Cu (111), bare, inhibitor layer of methanethiol (bound by MeSH → CH3S* + ½ H2), 1.48 nm² of surface per supercell; r2SCAN+rVV10 (remark: this method missed its lab check on layers' densities and losses); reaction energy per added molecule (from 0 to 0.7 per nm²): -1.26 eV; reaction energy per added molecule (from 0.7 to 1.3 per nm²): -1.29 eV; reaction energy per added molecule (from 1.3 to 2 per nm²): -1.31 eV; reaction energy per added molecule (from 2 to 2.7 per nm²): -1.26 eV; reaction energy per added molecule (from 2.7 to 3.4 per nm²): -1.29 eV; reaction energy per added molecule (from 3.4 to 4 per nm²): -1.28 eV